antiperovskite Fe<sub>3</sub>SnN | r2SCAN + SOC | orbital moment μ<sub>L</sub> of Fe for spins parallel to the a axis: 0.042 Bohr magnetons | orbital moment μ<sub>L</sub> of Sn for spins parallel to the a axis: -0.003 Bohr magnetons | orbital moment μ<sub>L</sub> of N for spins parallel to the a axis: 0.004 Bohr magnetons
monoclinic Lu<sub>2</sub>Co<sub>3</sub>Si<sub>5</sub> (space group C2/c) | r²SCAN | largest on-site spin moment (sphere-integrated): 0.56 Bohr magnetons
C26H20N4O18Tb2 (space group P-1) | r2SCAN+rVV10 | average Bader volume per N atom: 9.3 Å3 | average Bader volume per H atom: 4.8 Å3 | average Bader volume per Tb atom: 13.3 Å3 | average Bader volume per C atom: 9.1 Å3 | average Bader volume per O atom: 15.5 Å3
P2N7H12Cl (space group P-1) | r2SCAN+rVV10 | P 3p orbital occupancy per atom: 1.5 | band center ε_3p − E<sub>VBM</sub> of occupied P states: -6.19 eV | N 2p orbital occupancy per atom: 4.4 | band center ε_2p − E<sub>VBM</sub> of occupied N states: -4.14 eV | H 1s orbital occupancy per atom: 0.5 | band center ε_1s − E<sub>VBM</sub> of occupied H states: -6.68 eV